Computed values

Compound, Space group, System, Theory, Remark, Result, lab value
tetragonal HoAgTe2, I41/amd, -, DFT-r2SCAN, -, largest spin moment on one atom 3.784 μB, -
rhombohedral MnCoSn2O6, R3, ε_biax = +3% in the (0001) plane, DFT-PBEsol, not the ground state, largest spin moment on one atom 4.036 μB, -
Sn2VS4Se2, -, two-dimensional (2D) nanosheet, DFT-r2SCAN, -, largest spin moment on one atom 1.206 μB, -
rhombohedral NaCrSe2, R-3m, ε_biax = +2% in the (0001) plane, DFT-r2SCAN, -, "largest spin moment on one atom 3.213 μB; energy relative to the unstrained cell 6.169 meV/atom; mean in-plane stress, positive in tension 2.383 GPa", "unstrained NaCrSe2 (R-3m): ordered moment 2.3 μB (for Cr, neutron diffraction)"